Simulation summary

At the isotropic Eliashberg theory in r2SCAN level, Hf$_3$Si$_2$ [P4/mbm] shows an isotropic Eliashberg T$_c$ of 0.3 K. According to derived from HSE06 and from r2SCAN's bands fitted to HSE06's (with spin-orbit coupling), Ga2Al4O9 [P-3c1] (temperature: 300, bands: hse06, carriers: holes, doping: 19) has a theoretical fundamental gap including spin–orbit effects of 6.59 eV.